First-principles data

With DFT (PBEsol), we obtain for Al2Hf2O7 in C2/m, no. 12 (remark: without LO-TO splitting) a highest zone-center phonon frequency of 891 cm-1. Calculations on ordered Mg0.25Cd0.5Hg0.25Se in P3m1, no. 156 with TM yield a hole mass (harmonic mean over directions) of 0.216 m_e. With PBE+U, we obtain for VBiO3 in Pnma, no. 62 a largest spin moment on one atom of 1.900 μB. With r2SCAN meta-GGA, we obtain for Ba3CaRu2O9 in P-3m1, no. 164 a density of states within about 0.4 eV of the Fermi level of 0.604 states/eV per atom.